{"formula": "H interstitial near the amorphous HfO2/amorphous In2O3 interface", "case": "on the a-HfO2 side, 3.4 Å from interface 1, bonds: 1 O at charge +1, 2 Hf at charge -1", "xc": "HISS", "remark": "one site in one model; a metastable level in HSE06; not converged with the cell's size; its depth differs with its charge; the same calculation in HSE06 missed its lab check", "ε(0/-1) − E_VBM, a-In2O3 [eV]": 0.94}